Computed values

| crystal | space group | theory | electronic density of states near the Fermi level (within about 0.2 eV) [states/eV per atom] | mean Fermi speed [10⁵ m/s] | relative energy E_rel (reference: I4/mmm structure) [meV/atom] |
|---|---|---|---|---|---|
| SnSe | #194 | r2SCAN meta-GGA | 0.162 | 5.834 | 59.14 |